First-principles data

Formula & Space group & Functional & Bulk modulus B0 [GPa] \\
\hline
Hf₂ZrO & No. 5 & MACE-MPA-0 (machine-learned potential) & 170 \\
Mg₂AgInSe₄ & No. 8 & DFT (PBEsol) & 45 \\
RuCoCu2Al6 & P3m1 & MACE-MPA-0 (machine-learned potential) & 132 \\
AuAsO₃ & No. 12 & SevenNet-l3i5 (machine-learned potential) & 100 \\
V₃W₆Cr₂ & No. 12 & PET-OMat-S (machine-learned potential) & 254 \\
HfNiGe2 & P4/nmm & MACE-MPA-0 (machine-learned potential) & 123 \\
Ba₃P₂O₂Se₆ & No. 164 & r2SCAN meta-GGA & 30 \\
Cu2HgGeTe2S2 & Pmn21 & PET-OMAD-S+D3(BJ) (machine-learned potential) & 67 \\